Crystal; Symmetry; Case; Method; Result
MgZn4O5; R-3m; -; PBEsol; mean atomic volume 9.7 Å3/atom
Cs2Ag2SiGeO6; C2; -; PBEsol; mean atomic volume 17.7 Å3/atom
SnSSe; P-3m1; +1.5% (0001) biaxial strain, out-of-plane dimension fixed; r²SCAN+rVV10; hole eff. mass (directional harmonic avg.) 0.671 m0
Co3PdB2; Fmm2; ε_[001] = +3%, uniaxial; WC; total magnetic moment per atom 0.46 μB per atom
W3TaSi5; Cm; -; rev-vdW-DF2; mean atomic volume 14.6 Å3/atom
YSc2GaN4; C2/m; -; vdW-DF-cx; hole eff. mass (directional harmonic avg.) 0.263 m0
HfZrSi2O8; I-4; -; MACE-MPA-0 (machine-learned potential); mean atomic volume 10.1 Å3/atom
Al4Se3S; P3m1; -; r²SCAN+rVV10; frequency of the lowest Γ-point optical mode (negative values denote imaginary frequencies) 23.57 cm⁻¹